Calculations on Pb₄MgSSe₄ [I4/m, tetragonal] with HSE06 hybrid DFT yield a reciprocal of the direction-averaged inverse hole effective mass of 0.213 m₀.
Calculations on CdPb₂ZnO₄ (cadmium lead zinc oxide) [Imm2, orthorhombic] (under 2.5 GPa pressure) with r2SCAN meta-GGA (remark: doubtful) yield a reciprocal of the direction-averaged inverse hole effective mass of 1.226 m₀.